DFT results

Within r2SCAN, Ca3Sn4 [Immm] is found to have an average Bader volume of Ca of 16.3 Å^3 and an average Bader volume of Sn of 41.4 Å^3.

Within r2SCAN, Zn2AgMg6 [P-3m1, #164] is found to have an average Bader volume of Mg of 9.9 Å^3, an average Bader volume of Ag of 33.8 Å^3 and an average Bader volume of Zn of 39.1 Å^3.

Within r2SCAN, Ga4MgY5 [P4/mmm, #123] is found to have an average Bader volume of Y of 18.3 Å^3, an average Bader volume of Mg of 26.2 Å^3 and an average Bader volume of Ga of 29.5 Å^3.

Co2TlRb2F7 [Imm2, #44] was studied in r2SCAN+U, where its average Bader volume of Rb equals 24.6 Å^3, its average Bader volume of Tl equals 24.2 Å^3, its average Bader volume of Co equals 9.1 Å^3 and its average Bader volume of F equals 13.7 Å^3.

Zn6AuHf2 [P-3m1, #164] was studied in r2SCAN, where its average Bader volume of Hf equals 16.3 Å^3, its average Bader volume of Au equals 21.5 Å^3 and its average Bader volume of Zn equals 15.1 Å^3.

Within r2SCAN+rVV10, C8H5F3N2O [P-1] is found to have an average Bader volume of C of 8.4 Å^3, an average Bader volume of H of 5.4 Å^3, an average Bader volume of O of 16.8 Å^3, an average Bader volume of N of 16.9 Å^3 and an average Bader volume of F of 14.1 Å^3.

Np5YP6 [C2/m, #12] was studied in r2SCAN, where its average Bader volume of Y equals 15.4 Å^3, its average Bader volume of Np equals 21.3 Å^3 and its average Bader volume of P equals 27.4 Å^3.

Within r2SCAN, Ag2SbTeS4 [C2/c] is found to have an average Bader volume of Ag of 19.0 Å^3, an average Bader volume of Sb of 20.3 Å^3, an average Bader volume of Te of 24.8 Å^3 and an average Bader volume of S of 22.9 Å^3.

Within r2SCAN, Zr2Rh3Ir3 [Pmmm] is found to have an average Bader volume of Zr of 11.3 Å^3, an average Bader volume of Rh of 15.6 Å^3 and an average Bader volume of Ir of 17.7 Å^3.

Within r2SCAN+rVV10, HgCs6S4 [P6_3mc, #186] is found to have an average Bader volume of Cs of 37.9 Å^3, an average Bader volume of Hg of 24.3 Å^3 and an average Bader volume of S of 36.6 Å^3.

Within r2SCAN+rVV10, rubidium telluride (Rb2Te) [P6_3/mmc, #194] is found to have an average Bader volume of Rb of 30.4 Å^3 and an average Bader volume of Te of 62.9 Å^3.

Within r2SCAN, Ga4In5Ag [P4/mmm, #123] is found to have an average Bader volume of Ag of 20.4 Å^3, an average Bader volume of In of 22.7 Å^3 and an average Bader volume of Ga of 21.0 Å^3.

Within r2SCAN+rVV10, Ce3NaRb4S8 [R-3m, #166] is found to have an average Bader volume of Rb of 28.0 Å^3, an average Bader volume of Na of 9.4 Å^3, an average Bader volume of Ce of 19.3 Å^3 and an average Bader volume of S of 34.3 Å^3.

Within r2SCAN, MgInGa [F-43m] is found to have an average Bader volume of Mg of 7.6 Å^3, an average Bader volume of In of 29.9 Å^3 and an average Bader volume of Ga of 30.2 Å^3.

NbCo3Ba4O12 [P1, #1] was studied in r2SCAN+U, where its average Bader volume of Ba equals 21.3 Å^3, its average Bader volume of Co equals 6.9 Å^3, its average Bader volume of Nb equals 8.9 Å^3 and its average Bader volume of O equals 11.9 Å^3.

Hf2TiIrAu2Al3 [Amm2] was studied in r2SCAN, where its average Bader volume of Hf equals 14.1 Å^3, its average Bader volume of Ti equals 11.0 Å^3, its average Bader volume of Ir equals 34.3 Å^3, its average Bader volume of Au equals 30.3 Å^3 and its average Bader volume of Al equals 7.3 Å^3.